According to transition-state theory on r2SCAN+rVV10, pentakis(dimethylamido)tantalum adsorbed on a full inhibitor layer of bis(dimethylamino)dimethylsilane (bound by SiMe2(NMe2)2 + H* → SiC4H12N* + C2H7N; 2.1 per nm²) on amorphous SiO2 with 4.1 OH/nm² (in-plane cell area 1.45 nm², pressure of the gas 10 Pa) (remark: not checked against measurements; one patch of a glass that a learned potential made; the slab has a lower form; with estimated vibrations) has a log10 of the equilibrium site occupancy (fraction of sites) by the intact molecule at 250 °C, neglecting reactions of -8.8.